Simulation summary

According to r2SCAN meta-GGA, LaMnNP [P4/nmm, tetragonal] (+1.5% biaxial strain in the (001) plane) (remark: doubtful) has an orbital moment of the most magnetic element of 0.010 μB, an energy relative to the unstrained cell of 6.773 meV/atom and a mean in-plane stress, positive in tension of 4.696 GPa.
According to DFT-LDA, Y2Co5Sb2 [P4/mmm] has an orbital moment of the most magnetic element of 0.059 μB, a Poisson's ratio (Hill average) of 0.406, a longitudinal speed of sound in a polycrystal of 4.484 km/s, a transverse speed of sound in a polycrystal of 1.782 km/s and an elastic Debye temperature of 238.2 K.